1. rutile germanium dioxide (space group P42/mnm), V_O–N_O complex, charge 0, spin 1/2, about C2v symmetry, nucleus: O with 3 Ge at 1.88 to 1.92 Å, 3.52 Å from the atom with the most spin, mean of 2 alike: PBEsol on HSE06 geometries (remark: this charge is never the stable one) isotropic ¹⁷O hyperfine coupling a -30.7 MHz, axial ¹⁷O hyperfine coupling b (A∥ = a + 2b) -2.30 MHz, quadrupole coupling eQVzz/h of ¹⁷O 8.36 MHz, net spin on the atom (in its Voronoi cell) 0.020 electrons
2. In-Zn-O in the amorphous phase (In:Zn at. ratio 5:1), In atom (bonded to 5 O at 2.05 to 2.23 Å), defect-free, melt-quenched sample 5: HSE06 on r²SCAN geometries (remark: such values missed their lab check, which had only other elements; a learned potential made the glass; the sign means little, as η is near 1) quadrupole coupling C_Q of ¹¹⁵In 272 MHz
3. tetragonal KNbO3(001) thin film (space group P4mm) with platinum (001) top and bottom electrodes shorted together, 16-cation-plane film, NbO2-terminated at the bottom and KO-terminated at the top, Pt (fcc) strained to the film in-plane lattice, sharp interfaces, single domain, polarization up, toward the top electrode: r²SCAN+rVV10 (remark: not checked against measurements) out-of-plane strain in the film's middle (relative to the bulk at the same in-plane lattice) 0.0 %, mean out-of-plane polar cation-anion offset in the bulk 0.14 Å
4. In-Ga-O in the amorphous phase (In:Ga at. ratio 1:5), Ga atom (bonded to 4 O; 3.88 Å from the defect) at interstitial H (charge -1; as H on metal; nearest metals Ga at 1.6 Å, Ga at 2.9 Å, In at 3.4 Å, In at 3.4 Å and Ga at 3.5 Å): LAK on r²SCAN geometries (remark: such values missed their lab check; a learned potential made the glass; usually not the lowest form at this charge) quadrupole coupling C_Q of ⁷¹Ga -16.1 MHz
5. CH2CH(CH)O(ads) → CHCH(CH)O(ads) + H(ads) on the Rh(100) surface: rev-vdW-DF2 C-H distance in the transition state (breaking bond) 1.60 Å, magnitude of the transition state's imaginary frequency (rigid slab) 781 cm-1, net Bader charge on the adsorbate in the transition state -0.74 e, zero-point correction to the forward barrier -0.15 eV
6. gaseous Ni(CO)2(CNMe), name: dicarbonyl(methyl isocyanide)nickel: binary-encounter-Bethe (BEB) theory on Hartree-Fock orbitals with an ωB97M-V threshold (remark: not checked against measurements; its ionization threshold is unsure) electron-impact ionization rate coefficient (Maxwellian electrons, kT = 2 eV) 4.3e-16 m³/s, electron-impact ionization rate coefficient (Maxwellian electrons, kT = 3 eV) 2.6e-15 m³/s
7. N_O point defect close to the interface of amorphous Al2O3 on amorphous InGaZnO4, 2.6 Å from interface 2 in a-Al2O3, coordinated by 2 Al: r2SCAN (remark: one site in one model; its depth differs with its charge; the same calculation in HSE06 missed its lab check) effective correlation energy U (charge 0) 0.92 eV
8. GaN(0001), with OH on three in four of the top Ga atoms and H2O on the rest, reaction O-H* + WF6 → O-WF5* + HF (first ligand exchange), A = 1.05 nm² per surface cell: transition-state theory on rev-vdW-DF2//r²SCAN+rVV10 (remark: r2SCAN+rVV10 missed its lab check on barriers; a higher saddle may lie on the way; other bonds change too; the polar slab has an unscreened field) log10 of the rate of crossing the barrier in s⁻¹ (from the gas at 1 Torr, per free site, 200 °C) 3.3, log10 of the rate of crossing the barrier in s⁻¹ (from the gas at 1 Torr, per free site, 300 °C) 2.7, log10 of the rate of crossing the barrier in s⁻¹ (from the gas at 1 Torr, per free site, 400 °C) 2.4, log10 of the rate constant of crossing the barrier in s⁻¹ (from the adsorbed state, 100 °C) 1.1, log10 of the rate constant of crossing the barrier in s⁻¹ (from the adsorbed state, 200 °C) 3.8, log10 of the rate constant of crossing the barrier in s⁻¹ (from the adsorbed state, 300 °C) 5.6
9. Cl_O-doped α-Ga2O3 (R-3c) at 4.17% O-site occupancy (2.6×10^21 cm^-3), neutral dopants arranged periodically, fixed undoped r2SCAN cell, without spin-orbit interaction: LAK on r²SCAN geometries (remark: not checked against measurements) number of free electrons per dopant 1
10. 1,3-CHD on Ru(0001) with 2.9 preadsorbed PF3 per nm², 1.02 nm² cell, chd: 1,3-cyclohexadiene: r²SCAN+rVV10//rev-vdW-DF2 (remark: the same calculation in rev-vdW-DF2 missed its lab check on clean surfaces) adsorption energy (negative if bound) -2.82 eV, change in adsorption energy from the clean surface (positive if weaker) 0.07 eV
11. (0001) surface of β-Si3N4 covered with 6.0 F/nm² and 6.0 NH/nm², ligand transfer F* + Ga(NMe2)3 → NMe2* + GaF(NMe2)2, which hands NMe2 to a top Si atom (originally bonded to 3 N and 1 F), surface area of 1.50 nm² per cell: transition-state theory on r²SCAN+rVV10 (remark: this method missed its lab check on barriers) log10 of the rate constant of crossing the barrier in s⁻¹ (from the adsorbed state, 150 °C) -1.9, log10 of the rate constant of crossing the barrier in s⁻¹ (from the adsorbed state, 250 °C) 0.5, log10 of the rate constant of crossing the barrier in s⁻¹ (from the adsorbed state, 350 °C) 2.2
12. aqueous [GeCl2(OH)]⁻, trigonal pyramidal, singlet: B3LYP-D4/C-PCM with no outer waters highest harmonic wavenumber 3766 cm-1
13. TiTaN2 (space group I41/amd), Pd_Ta, atomically ordered alloy: optB86b-vdW on r²SCAN geometries (remark: not checked against measurements) solution energy (against bulk Pd and bulk Ta) 3.68 eV
14. reaction ScCp3* → ScCp2* + (Cp)* on Al/Sc-terminated Al3Sc(111) precovered with 2.5 CH3CH(CH2)CH3 per nm², in-plane cell area 2.03 nm²: optB88-vdW//rev-vdW-DF2 (remark: the same calculation in rev-vdW-DF2 missed its lab check on clean surfaces' barriers; the barrier may be too high, as the path starts above the reactants' lowest state; any barrier to entering the layer is left out; only an estimate, as no saddle converged) energy of the transition state relative to the gas-phase reactant -1.11 eV
15. amorphous Ga-Zn oxide (Ga:Zn = 1:2), Ga atom (bonded to 4 O; 3.98 Å from the defect) at interstitial H (charge -1; as a hydroxyl; nearest metals Ga at 2.5 Å, Zn at 2.6 Å, Ga at 2.7 Å, Zn at 2.7 Å and Zn at 2.7 Å): r2SCAN (remark: such values missed their lab check; a learned potential made the glass; metals trap two of the electrons, and in HSE06 such forms are almost never as stable as charge +1) quadrupole coupling C_Q of ⁷¹Ga -12.0 MHz, field-gradient asymmetry η 0.62
16. ordered GeSe0.75S0.25 (space group P-1), Cd_Ge, ordered alloy, Wyckoff position 2i with 1 S and 2 Se neighbors at an average distance of 2.53 Å: r²SCAN+rVV10 distance from the Cd atom to its nearest neighbour, S (charge 0) 2.56 Å, displacement of the Cd atom from the lattice site (charge 0) 0.06 Å
17. zinc-blende InP (space group F-43m), Be on In's site next to Si on In's site, charge 0, atom: Be with 4 P at 2.22 to 2.37 Å, part of the defect: r²SCAN ΔSCF (remark: such values missed their lab check, which had only other elements; one k-point can split like atoms by about 0.3 eV) core-level Be 1s binding-energy shift (relative to Be on In's site at charge -1) 0.42 eV
18. amorphous In-Zn oxide (In:Zn = 1:5), In atom (bonded to 5 O at 2.08 to 2.28 Å), defect-free, quenched sample 5: r2SCAN (remark: such values missed their lab check, which had only other elements; a learned potential made the glass) quadrupole coupling C_Q of ¹¹⁵In 335 MHz, field-gradient asymmetry η 0.62
19. Mo(211) surface carrying 8.3 adsorbed nitrogen atoms per nm², with no termination before adsorption, reaction NH3(g) → N(surface) + 3/2 H2(g), surface area of 0.97 nm² per cell: rev-vdW-DF2//r²SCAN+rVV10 (remark: r2SCAN+rVV10 missed its lab check; a rebuilt layer, which a real surface needn't reach; r2SCAN+rVV10's magnetism here may be an artefact) mean reaction energy (from zero up to this coverage) -0.75 eV
20. ordered Ga0.5Al0.5Sb (space group P-4m2), W_Al, atomically ordered alloy: r²SCAN+rVV10 with HSE06 band edges highest stable charge 1 e
21. amorphous SiO2 with 4.1 F/nm², etch step (*O)3SiF + Cl(g) → (*O)2SiClF + *O• (Cl• breaking the Si-O back bond, from the Si side), four-coordinate silicon site, initial bond distances 1.56 Å to fluorine and 1.61, 1.62 and 1.63 Å to oxygen, 1.45 nm² cell: transition-state theory on HSE06-D3(BJ)//r²SCAN+rVV10 with a CCSD(T) cluster correction (remark: this method missed its lab check on barriers; one patch of a glass that a learned potential made; one site of one small amorphous model; semilocal DFT tends to lower or remove radicals' barriers; the surface is metastable, as it has a lower form) log10 of the rate constant of crossing the barrier in s⁻¹ (from the adsorbed state, 25 °C) -14.4, log10 of the rate constant of crossing the barrier in s⁻¹ (from the adsorbed state, 250 °C) -3.0
22. beta-Ga2O3 (space group C2/m), Fe on Ga's site next to Zn on Ga's site, charge 0, spin 2, on the Ga site with 4 O at a mean 1.84 Å and the Ga site with 6 O at a mean 2.00 Å, about C1 symmetry, nucleus: Fe with 6 O at 1.75 to 2.13 Å, part of the defect and with the most spin: DD-PBE0 on HSE06 geometries (remark: transition-metal guests' couplings missed their lab check; the orbital term is left out, and may be large) isotropic ⁵⁷Fe hyperfine coupling a -19.1 MHz, axial ⁵⁷Fe hyperfine coupling b (A∥ = a + 2b) -3.69 MHz
23. the aqueous oxidation of the Si-Si bond of SiH(OH)2-SiH3 (a cluster model of silicon) by H2O2 with HF, 3 further explicit waters, etchant at 1 mol/L, its parts already together, multistep oxidation: r²SCAN-D4/SMD//B3LYP-D4 (remark: this method missed its lab check) Gibbs energy barrier at 25 °C (largest rise from the reactants or any minimum reached first) 47.3 kJ/mol, log10 of the Eyring rate per bond in s⁻¹ (25 °C, 1 mol/L of preassociated etchant) 4.5
24. hydroxylated monoclinic HfO2(-111), with 2.3 terminal OH, 2.3 bridging OH and 2.3 H2O per nm², reaction O-H* + Ti(OiPr)4 → O-Ti(OiPr)3* + iPrOH (first ligand exchange), 1.31 nm² cell: transition-state theory on ωB97M-V//r²SCAN+rVV10 (remark: r2SCAN+rVV10 missed its lab check on barriers; a higher saddle may lie on the way) log10 of the rate constant of crossing the barrier in s⁻¹ (from the adsorbed state, 100 °C) 3.8, log10 of the rate constant of crossing the barrier in s⁻¹ (from the adsorbed state, 200 °C) 5.7, log10 of the rate constant of crossing the barrier in s⁻¹ (from the adsorbed state, 300 °C) 7.0, log10 of the rate constant of crossing the barrier in s⁻¹ (from the adsorbed state, 400 °C) 7.9